DFT results

Task: estimate the PBEsol result for YBiSe(100) (P4/nmm, tetragonal) (8.4 Å thick film).
Answer: conduction band minimum below the vacuum level 4.15 eV